r2SCAN predicts that the (110) face of TiNi4P2 [#136] has a surface energy of 2.01 J/m².
r2SCAN+rVV10 gives the (001) surface of FrMoO3F [P4bm] a surface energy of 0.39 J/m².
r2SCAN gives the (0001) face of ThHf2Fe9 [#160] a surface energy of 1.65 J/m².
r2SCAN gives the (311) face of TmFeRh2 [#225] a surface energy of 1.73 J/m².
r2SCAN predicts that the (331) surface of Hg2SiOF6 [Fd-3m] (remark: may be polar) has a surface energy of 0.43 J/m².
r2SCAN gives the (011) surface of CoBr2 [Pna21] (remark: may be polar) a surface energy of 0.27 J/m².
r2SCAN+rVV10 predicts that the (111) face of cubic cesium hexabromostannate has a surface energy of 0.16 J/m².
r2SCAN predicts that the (111) face of Sc2ZnAl3 [#69] has a surface energy of 1.32 J/m².
r2SCAN+rVV10 predicts that the (213) surface of Fe3Ge [I4/mmm] has a surface energy of 2.18 J/m².
r2SCAN+rVV10 predicts that the (114) face of Cr3Mn2 [#139] has a surface energy of 2.35 J/m².
r2SCAN+rVV10 gives the (110) face of Si(CN2)2 (silicon dicarbodiimide) [#224] a surface energy of 0.99 J/m².
r2SCAN predicts that the (011) face of Be4BP [#62] has a surface energy of 0.98 J/m².
r2SCAN+rVV10 gives the (10-14) surface of CaIn2Sb2 [R-3m] a surface energy of 0.50 J/m².
r2SCAN predicts that the (010) surface of Be23Si5N22 [Pmm2] (remark: may be polar) has a surface energy of 3.06 J/m².
r2SCAN predicts that the (11-20) face of HfTiMn4 [#160] has a surface energy of 1.98 J/m².
r2SCAN predicts that the (100) surface of HfO2 [Pca21] has a surface energy of 1.70 J/m².